First-principles data

We ran r²SCAN on TaVN2 [P3m1, #156] (-1% [0001] uniaxial strain) and found that its lattice constant a is 3.541 Å, its lattice constant c is 12.52 Å, its density is 9.527 g/cm³, its mean distance to the nearest neighbour is 2.010 Å, its shortest distance from V to its first shell of neighbours is 1.937 Å and its longest distance from V to its first shell of neighbours is 2.131 Å. When Rb2AgPO4 [P21/m] is calculated with PBEsol, the lattice constant a is 5.753 Å, the lattice constant b is 5.800 Å, the lattice constant c is 7.837 Å, the density is 4.749 g/cm³, the mean distance to the nearest neighbour is 1.966 Å and the β of the conventional cell is 92.10 °. Measurements on unstrained LiTaO3 (trigonal, R3c) find a density of 7.45 g/cm³ (single crystal, 298 K). We ran PBEsol on lithium tantalate [Cmcm, #63] ((100)-plane biaxial strain: -3%) and found that its lattice constant a is 6.763 Å, its lattice constant b is 7.301 Å, its lattice constant c is 5.466 Å, its density is 5.805 g/cm³, its mean distance to the nearest neighbour is 1.872 Å and its shortest distance from Li to its first shell of neighbours is 1.852 Å. When Li2VBiO6 [R3, #146] ((0001)-plane biaxial strain: +1%) is calculated with PBEsol, the lattice constant a is 5.261 Å, the lattice constant c is 14.02 Å, the density is 5.482 g/cm³, the mean distance to the nearest neighbour is 1.932 Å, the shortest distance from Bi to its first shell of neighbours is 2.065 Å and the longest distance from Bi to its first shell of neighbours is 2.225 Å. In the lab, Sn (Fd-3m) shows a = 6.489 Å (gray, 298 K) and a density of 5.75 g/cm³ (gray tin). We ran PBE on gray tin (tin) and found that its lattice constant a is 6.656 Å, its density is 5.347 g/cm³, its mean distance to the nearest neighbour is 2.882 Å and its shortest distance from Sn to another atom is 2.882 Å. When HoVPd [P-62m] is calculated with PBE, the lattice constant a is 6.610 Å and the lattice constant c is 4.663 Å. When LiTi3O4 [Cmmm] (at 20 GPa) is calculated with PBE, the lattice constant a is 5.875 Å, the lattice constant b is 8.072 Å, the lattice constant c is 2.866 Å, the density is 5.242 g/cm³ and the mean distance to the nearest neighbour is 1.985 Å. When BiFeVO5 [P-1, #2] is calculated with PBE+U, the lattice constant a is 5.368 Å, the lattice constant b is 7.064 Å and the lattice constant c is 7.104 Å. As measured, Fe3O4 (Fd-3m) has a = 8.42 Å (H1_1 (spinel type), diffraction) and a density of 5 g/cm³. We ran PBE on cubic ferrosoferric oxide and found that its lattice constant a is 8.391 Å, its density is 5.206 g/cm³ and its mean distance to the nearest neighbour is 1.933 Å. We ran r²SCAN on MoReS2Te2 [Imm2] (-1.2% biaxial strain in the (001) plane) and found that its lattice constant a is 6.939 Å, its lattice constant b is 7.259 Å, its lattice constant c is 10.44 Å, its density is 7.595 g/cm³, its mean distance to the nearest neighbour is 2.490 Å and its shortest distance from Re to its first shell of neighbours is 2.341 Å. We ran PBEsol on HfTaTi2Si4 [Pmmm, #47] and found that its lattice constant a is 3.620 Å, its lattice constant b is 4.435 Å, its lattice constant c is 7.577 Å, its density is 7.747 g/cm³, its mean distance to the nearest neighbour is 2.607 Å and its shortest distance from Ta to its first shell of neighbours is 2.621 Å. Measurements on W0.50Ta0.50Se2 (alloy, CdCl2 type, R-3m) find a density of 8.999 g/cm³ (powder, X-ray density). We ran PBE+D3(BJ) on TaWSe4 [P-6m2] and found that its lattice constant a is 3.351 Å, its lattice constant c is 12.68 Å, its density is 9.170 g/cm³ and its mean distance to the nearest neighbour is 2.563 Å.